Computed values

Calculations on trigonal V2Sn3S3Se7 (#156) with rev-vdW-DF2 yield a volumetric mass density of 5.369 g cm⁻³, an avg. NN distance r_NN of 2.606 angstrom, a unit cell dimension a of 3.675 angstrom, a c-axis lattice parameter of 29.27 angstrom and an average distance from the Sn site to its 6 nearest neighbors of 2.679 angstrom.
Calculations on tetragonal Mn4Ni5 (#139) with r2SCAN meta-GGA (remark: not the ground state) yield a volumetric mass density of 7.753 g cm⁻³, an avg. NN distance r_NN of 2.442 angstrom, a unit cell dimension a of 7.722 angstrom, a c-axis lattice parameter of 3.687 angstrom and an average distance from the Mn site to its 12 nearest neighbors of 2.638 angstrom.
Calculations on CoAgSb6 (R-3) with DFT (PBEsol) yield a volumetric mass density of 7.821 g cm⁻³, an avg. NN distance r_NN of 2.540 angstrom, a unit cell dimension a of 6.398 angstrom, a c-axis lattice parameter of 16.13 angstrom and a mean first-shell distance at the Sb site of 2.502 angstrom.
Calculations on rhombohedral Pb3CdTe4 (#166) with DFT (PBEsol) yield a volumetric mass density of 8.154 g cm⁻³, an avg. NN distance r_NN of 3.141 angstrom, a unit cell dimension a of 4.481 angstrom, a c-axis lattice parameter of 43.72 angstrom and an average distance from the Te site to its 6 nearest neighbors of 3.166 angstrom.
With DFT (PBEsol), we obtain for tetragonal LaSb (#123) a volumetric mass density of 7.289 g cm⁻³, an avg. NN distance r_NN of 3.379 angstrom, a unit cell dimension a of 3.875 angstrom, a c-axis lattice parameter of 3.956 angstrom and an average distance from the La site to its 12 nearest neighbors of 3.544 angstrom.
Calculations on ScTiFe2 (P4/mmm) with DFT (PBEsol) yield a volumetric mass density of 6.309 g cm⁻³, an avg. NN distance r_NN of 2.561 angstrom, a unit cell dimension a of 2.984 angstrom, a c-axis lattice parameter of 6.047 angstrom and an average distance from the Fe site to its 13 nearest neighbors of 2.730 angstrom.
Calculations on tetragonal Cs2AlH5 (#123) with r2SCAN meta-GGA yield a volumetric mass density of 3.106 g cm⁻³, an avg. NN distance r_NN of 2.079 angstrom, a unit cell dimension a of 6.412 angstrom, a c-axis lattice parameter of 3.873 angstrom and an average distance from the Cs site to its 10 nearest neighbors of 3.065 angstrom.
With DFT (PBEsol), we obtain for orthorhombic LaAuO3 (#40) a volumetric mass density of 8.611 g cm⁻³, an avg. NN distance r_NN of 2.073 angstrom, a unit cell dimension a of 5.670 angstrom, a cell length b of 13.05 angstrom, a c-axis lattice parameter of 4.003 angstrom and an average distance from the Au site to its 4 nearest neighbors of 1.993 angstrom.
With HSE06 hybrid DFT, we obtain for rhombohedral BeCd6Se5Te2 (#160) a volumetric mass density of 5.478 g cm⁻³, an avg. NN distance r_NN of 2.601 angstrom, a unit cell dimension a of 4.329 angstrom, a c-axis lattice parameter of 74.73 angstrom and an average distance from the Be site to its 4 nearest neighbors of 2.502 angstrom.
With rVV10, we obtain for triclinic C26H26Br2N2Se3 (#2) a volumetric mass density of 1.985 g cm⁻³, an avg. NN distance r_NN of 1.219 angstrom, a unit cell dimension a of 8.725 angstrom, a cell length b of 12.88 angstrom, a c-axis lattice parameter of 13.02 angstrom and an average distance from the Se site to its 2 nearest neighbors of 1.876 angstrom.
With r2SCAN meta-GGA, we obtain for Ag3BiSe4 (Pc) a volumetric mass density of 6.259 g cm⁻³, an avg. NN distance r_NN of 2.590 angstrom, a unit cell dimension a of 7.463 angstrom, a cell length b of 8.736 angstrom, a c-axis lattice parameter of 7.380 angstrom and a β (conventional cell) of 110.6 deg.
Calculations on monoclinic AgPAsN (#5) (C2 atomic arrangement with 50% mixed pairs) with r2SCAN meta-GGA yield a volumetric mass density of 5.573 g cm⁻³, an avg. NN distance r_NN of 1.988 angstrom, a unit cell dimension a of 7.445 angstrom, a cell length b of 9.601 angstrom, a c-axis lattice parameter of 8.343 angstrom and a β (conventional cell) of 114.5 deg.
With DFT (PBEsol), we obtain for trigonal SrReTeO6 (#149) a volumetric mass density of 6.249 g cm⁻³, an avg. NN distance r_NN of 2.020 angstrom, a unit cell dimension a of 5.422 angstrom, a c-axis lattice parameter of 5.192 angstrom and an average distance from the Re site to its 6 nearest neighbors of 1.935 angstrom.
Calculations on orthorhombic Cs4Ag2AsBi (#38) with HSE06 hybrid DFT yield a volumetric mass density of 5.141 g cm⁻³, an avg. NN distance r_NN of 3.203 angstrom, a unit cell dimension a of 6.862 angstrom, a cell length b of 11.55 angstrom, a c-axis lattice parameter of 8.402 angstrom and an average distance from the Bi site to its 2 nearest neighbors of 2.794 angstrom.
With DFT (PBEsol), we obtain for cubic TiW2 (#227) a volumetric mass density of 13.59 g cm⁻³, an avg. NN distance r_NN of 2.769 angstrom, a unit cell dimension a of 7.406 angstrom and an average distance from the W site to its 6 nearest neighbors of 2.618 angstrom.
Calculations on rhombohedral GeIn2Te4 (#166) with r2SCAN+rVV10 yield a volumetric mass density of 6.388 g cm⁻³, an avg. NN distance r_NN of 2.906 angstrom, a unit cell dimension a of 4.244 angstrom, a c-axis lattice parameter of 40.63 angstrom and an average distance from the In site to its 6 nearest neighbors of 3.018 angstrom.
With r2SCAN meta-GGA, we obtain for trigonal TiW3Si2C6 (#156) a volumetric mass density of 8.354 g cm⁻³, an avg. NN distance r_NN of 1.960 angstrom, a unit cell dimension a of 3.156 angstrom, a c-axis lattice parameter of 16.77 angstrom and an average distance from the W site to its 4 nearest neighbors of 2.039 angstrom.
With r2SCAN meta-GGA, we obtain for φ-AgIn2 (#140) (uniaxially strained by +1.5% along [001]) a volumetric mass density of 8.268 g cm⁻³, an avg. NN distance r_NN of 2.944 angstrom, a d_max from Ag to its first coordination shell of 2.960 angstrom and an average Poisson strain of -0.405 %.
Calculations on rhombohedral Sc2InTe (#160) with r2SCAN meta-GGA yield a volumetric mass density of 5.388 g cm⁻³, an avg. NN distance r_NN of 2.942 angstrom, a unit cell dimension a of 3.852 angstrom, a c-axis lattice parameter of 23.92 angstrom and an average distance from the Te site to its 6 nearest neighbors of 2.911 angstrom.
Calculations on Mg3Ga2O6 (R3m) with HSE06 hybrid DFT yield a volumetric mass density of 4.220 g cm⁻³, an avg. NN distance r_NN of 1.950 angstrom, a unit cell dimension a of 3.214 angstrom, a c-axis lattice parameter of 40.69 angstrom and a mean first-shell distance at the Ga site of 2.001 angstrom.
Calculations on trigonal Pt4Cu3AgAs8 (#164) with r2SCAN meta-GGA yield a volumetric mass density of 9.853 g cm⁻³, an avg. NN distance r_NN of 2.576 angstrom, a unit cell dimension a of 7.824 angstrom, a c-axis lattice parameter of 5.335 angstrom and an average distance from the As site to its 6 nearest neighbors of 2.625 angstrom.
With DFT (PBEsol), we obtain for rhombohedral CsS3Cl (#160) a volumetric mass density of 2.253 g cm⁻³, an avg. NN distance r_NN of 2.526 angstrom, a unit cell dimension a of 6.941 angstrom, a c-axis lattice parameter of 14.02 angstrom and a mean first-shell distance at the S site of 2.124 angstrom.
With DFT (PBEsol), we obtain for cubic CuCr4AlSe8 (#216) (uniaxially strained by +2% along [110]) a volumetric mass density of 5.504 g cm⁻³, an avg. NN distance r_NN of 2.426 angstrom, a minimum first-shell coordination distance d_min of Al of 2.414 angstrom, a d_max from Al to its first coordination shell of 2.427 angstrom and an average Poisson strain of -0.635 %.
Calculations on Cr3NbZr2N6 (P3m1) with DFT (PBEsol) yield a volumetric mass density of 7.192 g cm⁻³, an avg. NN distance r_NN of 2.115 angstrom, a unit cell dimension a of 3.084 angstrom, a c-axis lattice parameter of 14.45 angstrom and an average distance from the Zr site to its 6 nearest neighbors of 2.232 angstrom.
Calculations on rhombohedral ScSiO (#166) with r2SCAN meta-GGA yield a volumetric mass density of 3.347 g cm⁻³, an avg. NN distance r_NN of 2.198 angstrom, a unit cell dimension a of 3.618 angstrom, a c-axis lattice parameter of 23.39 angstrom and an average distance from the Sc site to its 4 nearest neighbors of 2.139 angstrom.
Calculations on Rb3KIn4Bi4H4 (R3m) with HSE06 hybrid DFT yield a volumetric mass density of 5.149 g cm⁻³, an avg. NN distance r_NN of 2.375 angstrom, a unit cell dimension a of 9.392 angstrom, a c-axis lattice parameter of 20.20 angstrom and an average distance from the Bi site to its 3 nearest neighbors of 2.923 angstrom.
With r2SCAN meta-GGA, we obtain for monoclinic In2Se (#12) (P = 4 GPa) a volumetric mass density of 6.849 g cm⁻³, an avg. NN distance r_NN of 2.775 angstrom and a d_min(In–any atom) of 2.729 angstrom. When In2Se (phase not stated) at ambient pressure is measured, the density is 6.17 g/cm³.
With HSE06 hybrid DFT, we obtain for orthorhombic HgAlNO (#51) a volumetric mass density of 6.716 g cm⁻³, an avg. NN distance r_NN of 1.861 angstrom, a unit cell dimension a of 6.242 angstrom, a cell length b of 3.269 angstrom, a c-axis lattice parameter of 6.243 angstrom and an average distance from the Hg site to its 4 nearest neighbors of 2.581 angstrom.
With r2SCAN meta-GGA, we obtain for orthorhombic Mn2IrCo2PdGa2 (#47) a volumetric mass density of 10.52 g cm⁻³ and an avg. NN distance r_NN of 2.562 angstrom.
With r2SCAN meta-GGA, we obtain for hexagonal Nb6Sn2As (#189) a volumetric mass density of 8.607 g cm⁻³, an avg. NN distance r_NN of 2.700 angstrom, a unit cell dimension a of 7.511 angstrom, a c-axis lattice parameter of 3.435 angstrom and a mean first-shell distance at the Nb site of 3.008 angstrom.
Calculations on tetragonal NbAlN (#129) with r2SCAN meta-GGA yield a volumetric mass density of 6.061 g cm⁻³, an avg. NN distance r_NN of 2.210 angstrom, a unit cell dimension a of 3.055 angstrom, a c-axis lattice parameter of 7.862 angstrom and a mean first-shell distance at the Al site of 2.218 angstrom.
Calculations on trigonal TiSn2SSe5 (#156) with r2SCAN+rVV10 yield a volumetric mass density of 5.340 g cm⁻³, an avg. NN distance r_NN of 2.633 angstrom, a unit cell dimension a of 3.727 angstrom, a c-axis lattice parameter of 18.40 angstrom and an average distance from the Ti site to its 6 nearest neighbors of 2.547 angstrom.